Simulation summary

SrICl (Pnma)
functional: HSE06 hybrid DFT
calculated band gap: 4.79 eV

MoSe2S2 (R-3)
functional: r2SCAN meta-GGA
density: 4.34 g/cm³
energy above competing phases: 368 meV/atom
cohesive energy: 3.54 eV/atom
states at Fermi level: 0.26 per eV per atom